Calculations on C on O's site in beta-Ga2O3 (space group C2/m) (charge -2, on the O site with 4 Ga at 1.87 to 2.07 Å) with DFT-r2SCAN yield a mean Bader charge on 2 O atoms at 3.1 Å from the defect centre of -1.31 e and a mean Bader charge on 2 O atoms at 3.2 Å from the defect centre of -1.31 e.